Simulation summary

We ran DFT-HSE06 on In substituting for Ga in Sr2RuGa6 in P-3 (1 in 18) and found that its substitution energy is 0.27 eV.
We ran DFT-PBEsol on a (100)-oriented surface of Co$_{3}$B in Pnma, #62 (10.2 Å thick film) and found that its density of states within about 0.2 eV of the Fermi level is 1.004 states/eV per atom, its spin polarisation near the Fermi level is -58.51 % and its largest spin moment on one atom is 1.603 μB.
When a (11-20)-oriented surface of C40 TiSi$_{2}$ (6.2 Å thick film) is calculated with HISS (remark: doubtful: it includes the strain energy of another functional's geometry), the surface energy is 2.03 J/m2.
When Ni$_{3}$GeSi in P-6m2, #187 is calculated with DFT (LDA), the density of states within about 0.2 eV of the Fermi level is 0.440 states/eV per atom.